Within HSE06 on r2SCAN geometries, an O atom (bonded to 1 In and 2 Ga; 3.15 Å from the defect) at an O vacancy (charge +2; the missing O was bonded to 2 In and 1 Ga; nearest metals Ga at 1.9 Å, In at 2.5 Å, In at 2.8 Å, In at 3.2 Å and In at 3.6 Å) in amorphous In-Ga oxide (In:Ga = 2:1) (remark: such values missed their lab check; a learned potential made the glass; includes a lasting rearrangement of the glass) is found to have a quadrupole coupling C_Q of ¹⁷O of 6.05 MHz. Within DFT-r2SCAN, an O atom (bonded to 1 Ga and 2 Zn; 3.16 Å from the defect) at an O vacancy (charge +2; the missing O was bonded to 3 Ga; nearest metals Ga at 1.9 Å, Ga at 1.9 Å, Ga at 2.1 Å, Ga at 3.2 Å and Zn at 3.5 Å) in amorphous Ga-Zn oxide (Ga:Zn = 2:1) (remark: such values missed their lab check; a learned potential made the glass; includes a lasting rearrangement of the glass) is found to have a quadrupole coupling C_Q of ¹⁷O of 5.43 MHz and a field-gradient asymmetry η of 0.15. Within HSE06 on r2SCAN geometries, an O atom (bonded to 4 Zn; 3.55 Å from the defect) at an O vacancy (charge 0; the missing O was bonded to 2 In and 2 Zn; nearest metals In at 1.7 Å, Zn at 1.9 Å, Zn at 2.1 Å, In at 2.9 Å and Zn at 3.2 Å) in In-Zn-O in the amorphous phase (In:Zn at. ratio 1:5) (remark: such values missed their lab check; a learned potential made the glass; it may ionize in a larger cell) is found to have a quadrupole coupling C_Q of ¹⁷O of -2.89 MHz. An O atom (of a hydroxyl; neighbours Zn at 1.96 Å (which has 4 O), In at 2.21 Å (6 O), In at 2.39 Å (6 O); H at 1.009 Å; 1.01 Å from the defect) at interstitial H (charge +1; as a hydroxyl; nearest metals Zn at 2.4 Å, In at 2.6 Å, In at 2.7 Å, In at 2.8 Å and Zn at 2.8 Å) in In-Zn-O in the amorphous phase (In:Zn at. ratio 5:1) was studied in LAK on r2SCAN geometries (remark: such values missed their lab check; a learned potential made the glass), where its quadrupole coupling C_Q of ¹⁷O equals -4.18 MHz and its field-gradient asymmetry η equals 0.22. Within LAK on r2SCAN geometries, an O atom (bonded to 4 In; 2.80 Å from the defect) at an O vacancy holding two H (charge +2; as one H on metal and a hydroxyl; the missing O was bonded to 2 In and 2 Zn; nearest metals In at 2.1 Å, In at 2.2 Å, Zn at 2.6 Å, Zn at 3.1 Å and Zn at 3.2 Å) in amorphous In-Ga-Zn oxide (In:Ga:Zn = 2:1:3) (remark: such values missed their lab check; a learned potential made the glass) is found to have a quadrupole coupling C_Q of ¹⁷O of 2.19 MHz. An O atom (of a hydroxyl; neighbours Ga at 1.93 Å (which has 5 O), Zn at 2.04 Å (5 O); H at 0.984 Å; 0.98 Å from the defect) at interstitial H (charge -1; as a hydroxyl; nearest metals Zn at 2.6 Å, Ga at 2.6 Å, Zn at 2.7 Å, Zn at 2.8 Å and Ga at 2.9 Å) in amorphous Ga-Zn oxide (Ga:Zn = 1:1) was studied in HSE06 on r2SCAN geometries (remark: such values missed their lab check; a learned potential made the glass; metals trap two of the electrons), where its quadrupole coupling C_Q of ¹⁷O equals -5.23 MHz and its field-gradient asymmetry η equals 0.80. An O atom (bonded to 2 In, 1 Ga and 1 Zn; 3.43 Å from the defect) at interstitial H (charge +1; as a hydroxyl; nearest metals Ga at 2.5 Å, Ga at 2.5 Å, Zn at 2.6 Å, In at 2.7 Å and In at 2.7 Å) in amorphous In-Ga-Zn oxide (In:Ga:Zn = 2:1:2) was studied in LAK on r2SCAN geometries (remark: such values missed their lab check; a learned potential made the glass; includes a lasting rearrangement of the glass), where its quadrupole coupling C_Q of ¹⁷O equals -1.73 MHz. An O atom (bonded to 4 Ga; 3.60 Å from the defect) at interstitial H (charge -1; as a hydroxyl; nearest metals Ga at 2.4 Å, Ga at 2.5 Å, Ga at 2.7 Å, Ga at 3.3 Å and Ga at 3.3 Å) in non-crystalline Ga2O3 was studied in LAK on r2SCAN geometries (remark: such values missed their lab check; a learned potential made the glass; metals trap two of the electrons; includes a lasting rearrangement of the glass), where its quadrupole coupling C_Q of ¹⁷O equals 3.11 MHz. An O atom (bonded to 3 In and 1 Zn; 2.79 Å from the defect) at an O vacancy (charge 0; the missing O was bonded to 1 Ga and 3 Zn; nearest metals Zn at 1.6 Å, Ga at 1.7 Å, Zn at 2.3 Å, Zn at 2.5 Å and In at 3.2 Å) in amorphous 3:2:1 indium-gallium-zinc oxide was studied in LAK on r2SCAN geometries (remark: such values missed their lab check; a learned potential made the glass), where its quadrupole coupling C_Q of ¹⁷O equals -2.57 MHz. An O atom (bonded to 3 In and 1 Zn; 3.27 Å from the defect) at interstitial H (charge -1; as a hydroxyl; nearest metals In at 2.3 Å, Zn at 2.5 Å, In at 2.5 Å, In at 2.7 Å and Zn at 3.0 Å) in amorphous 5:1:3 indium-gallium-zinc oxide was studied in DFT-r2SCAN (remark: such values missed their lab check; a learned potential made the glass; metals trap two of the electrons, and in HSE06 such forms are almost never as stable as charge +1; includes a lasting rearrangement of the glass), where its quadrupole coupling C_Q of ¹⁷O equals -0.78 MHz and its field-gradient asymmetry η equals 0.44. Within DFT-r2SCAN, an O atom (bonded to 3 Ga at 1.82 to 1.98 Å) in amorphous In-Ga oxide (In:Ga = 1:5) (defect-free, quenched sample 5) (remark: such values missed their lab check; a learned potential made the glass) is found to have a quadrupole coupling C_Q of ¹⁷O of 4.70 MHz and a field-gradient asymmetry η of 0.45. An O atom (neighbours Ga at 1.82 Å (which has 4 O), Ga at 1.89 Å (4 O), Ga at 2.23 Å (5 O); 3.09 Å from the defect) at an O vacancy holding one H (charge -1; as H on metal; the missing O was bonded to 1 In and 2 Zn; nearest metals Zn at 1.7 Å, Zn at 1.9 Å, In at 2.3 Å, Ga at 3.3 Å and Ga at 3.7 Å) in amorphous 1:2:1 indium-gallium-zinc oxide was studied in LAK on r2SCAN geometries (remark: such values missed their lab check; a learned potential made the glass; metals trap two of the electrons, and in HSE06 such forms are almost never as stable as charge +1), where its quadrupole coupling C_Q of ¹⁷O equals 3.98 MHz and its field-gradient asymmetry η equals 0.72. An O atom (bonded to 4 Zn; 2.62 Å from the defect) at interstitial H (charge +1; as a hydroxyl; nearest metals Zn at 2.4 Å, Zn at 2.4 Å, Zn at 2.5 Å, Zn at 2.6 Å and Zn at 2.8 Å) in Ga-Zn-O in the amorphous phase (Ga:Zn at. ratio 1:5) was studied in DFT-r2SCAN (remark: such values missed their lab check; a learned potential made the glass; includes a lasting rearrangement of the glass), where its quadrupole coupling C_Q of ¹⁷O equals 2.27 MHz and its field-gradient asymmetry η equals 0.57. An O atom (bonded to 2 In and 1 Zn; to 3 In and 1 Zn without the defect; 2.87 Å from the defect) at an O vacancy (charge +2; the missing O was bonded to 1 In and 3 Zn; nearest metals Zn at 2.0 Å, Zn at 2.0 Å, In at 2.4 Å, Zn at 2.5 Å and Zn at 2.9 Å) in amorphous 1:3:6 indium-gallium-zinc oxide was studied in LAK on r2SCAN geometries (remark: such values missed their lab check; a learned potential made the glass), where its quadrupole coupling C_Q of ¹⁷O equals 4.58 MHz. Within HSE06 on r2SCAN geometries, an O atom (bonded to 2 In and 2 Ga; 3.05 Å from the defect) at an O vacancy (charge 0; the missing O was bonded to 3 Ga; nearest metals Ga at 1.5 Å, Ga at 1.6 Å, Ga at 2.4 Å, In at 3.4 Å and Ga at 3.4 Å) in In-Ga-O in the amorphous phase (In:Ga at. ratio 1:1) (remark: such values missed their lab check; a learned potential made the glass) is found to have a quadrupole coupling C_Q of ¹⁷O of 3.06 MHz. An O atom (bonded to 1 In and 3 Zn; 2.82 Å from the defect) at two interstitial H from a split H2 (charge 0; as one H on metal and a hydroxyl; the metals nearest to either H are Zn at 1.7 Å, Zn at 1.8 Å, In at 2.7 Å, Zn at 2.7 Å and Zn at 2.7 Å) in amorphous 5:1:6 indium-gallium-zinc oxide was studied in HSE06 on r2SCAN geometries (remark: such values missed their lab check; a learned potential made the glass), where its quadrupole coupling C_Q of ¹⁷O equals -2.41 MHz. Within HSE06 on r2SCAN geometries, an O atom (bonded to 3 In and 1 Zn at 2.02 to 2.34 Å) in In-Zn-O in the amorphous phase (In:Zn at. ratio 2:1) (defect-free, melt-quenched sample 6) (remark: such values missed their lab check; a learned potential made the glass) is found to have a quadrupole coupling C_Q of ¹⁷O of 5.34 MHz. An O atom (bonded to 4 In; 3.55 Å from the defect) at an O vacancy (charge +2; the missing O was bonded to 3 In and 1 Zn; nearest metals In at 2.2 Å, In at 2.4 Å, In at 2.4 Å, Zn at 2.9 Å and Ga at 3.5 Å) in amorphous 2:1:1 indium-gallium-zinc oxide was studied in HSE06 on r2SCAN geometries (remark: such values missed their lab check; a learned potential made the glass; includes a lasting rearrangement of the glass), where its quadrupole coupling C_Q of ¹⁷O equals -2.06 MHz. An O atom (of a hydroxyl; neighbours Ga at 1.94 Å (which has 4 O), In at 2.20 Å (3 O), In at 2.32 Å (6 O); H at 1.019 Å; 1.02 Å from the defect) at interstitial H (charge -1; as a hydroxyl; nearest metals Ga at 2.5 Å, Ga at 2.5 Å, In at 2.6 Å, In at 2.7 Å and In at 2.8 Å) in amorphous 4:1:1 indium-gallium-zinc oxide was studied in LAK on r2SCAN geometries (remark: such values missed their lab check; a learned potential made the glass; the structure isn't a minimum in HSE06; metals trap two of the electrons, and in HSE06 such forms are almost never as stable as charge +1; the sign means little, as η is near 1), where its quadrupole coupling C_Q of ¹⁷O equals -4.16 MHz and its field-gradient asymmetry η equals 0.85. Within DFT-r2SCAN, an O atom (bonded to 1 In, 2 Ga and 1 Zn; 3.80 Å from the defect) at an O vacancy (charge +2; the missing O was bonded to 1 In and 1 Ga; nearest metals In at 2.3 Å, Zn at 2.9 Å, Ga at 3.1 Å, In at 3.2 Å and In at 3.3 Å) in a-InGaZnO4 (cooling rate 3 K/ps) (remark: such values missed their lab check; a learned potential made the glass; includes a lasting rearrangement of the glass) is found to have a quadrupole coupling C_Q of ¹⁷O of -1.86 MHz and a field-gradient asymmetry η of 0.46. Within DFT-r2SCAN, an O atom (bonded to 4 In at 2.14 to 2.50 Å) in amorphous 10:1:1 indium-gallium-zinc oxide (defect-free, melt-quenched sample 5) (remark: such values missed their lab check; a learned potential made the glass) is found to have a quadrupole coupling C_Q of ¹⁷O of 4.09 MHz and a field-gradient asymmetry η of 0.56. An O atom (bonded to 2 Ga and 1 Zn; to 1 In, 2 Ga and 1 Zn without the defect; 2.62 Å from the defect) at interstitial H (charge -1; as a hydroxyl; nearest metals Ga at 2.5 Å, Zn at 2.7 Å, In at 2.7 Å, Ga at 3.0 Å and In at 3.0 Å) in amorphous 1:4:1 indium-gallium-zinc oxide was studied in DFT-r2SCAN (remark: such values missed their lab check; a learned potential made the glass; it may ionize in a larger cell; metals trap two of the electrons, and in HSE06 such forms are almost never as stable as charge +1; includes a lasting rearrangement of the glass), where its quadrupole coupling C_Q of ¹⁷O equals 5.63 MHz and its field-gradient asymmetry η equals 0.74. An O atom (bonded to 2 In and 1 Ga at 1.89 to 2.10 Å) in amorphous In-Ga oxide (In:Ga = 1:2) (defect-free, quenched sample 5) was studied in HSE06 on r2SCAN geometries (remark: such values missed their lab check; a learned potential made the glass), where its quadrupole coupling C_Q of ¹⁷O equals 5.24 MHz. Within HSE06 on r2SCAN geometries, an O atom (bonded to 1 In and 2 Zn; 3.94 Å from the defect) at an O vacancy (charge 0; the missing O was bonded to 2 In and 2 Zn; nearest metals Zn at 1.7 Å, In at 2.1 Å, In at 2.1 Å, Zn at 2.7 Å and Zn at 3.3 Å) in In-Zn-O in the amorphous phase (In:Zn at. ratio 1:2) (remark: such values missed their lab check; a learned potential made the glass; it may ionize in a larger cell) is found to have a quadrupole coupling C_Q of ¹⁷O of 4.80 MHz.